compound & case & theory & remark & shortest bond from adsorbate Mo to surface Mo [Å] & shortest Cl-Mo distance (adsorbate Cl, surface Mo) [Å] & longest Mo-Cl bond length in the adsorbate [Å] \\
\hline
MoCl5 on NH/Mo(321) at a precoverage of 10.8 NH/nm² & 1.11 nm² cell & rev-vdW-DF2 & the layer rearranges into a higher form than its reference, and a lower one may exist & 2.50 & 2.52 & 2.60 \\